Computed values

## tetragonal Au3 Sb4 Sr2 Zr1 (space group P$\bar{4}$m2)
optPBE-vdW results
theoretical VBM–CBM gap: 0.00 eV

## monoclinic Se1 Te5 Zn6 (space group C2/m)
LDA results
average volume per atom: 21.6 Å3/atom